Simulation summary

compound & symmetry & observed & method & long-wavelength birefringence in the independent-particle approximation & n(0) (IPA) \\
\hline
SnTe & Cmc21 & SnTe (Fm-3m): refractive index = 6.5 & r²SCAN+rVV10 with independent particles and HSE06's gap, at long wavelengths & 0.917 & 4.57 \\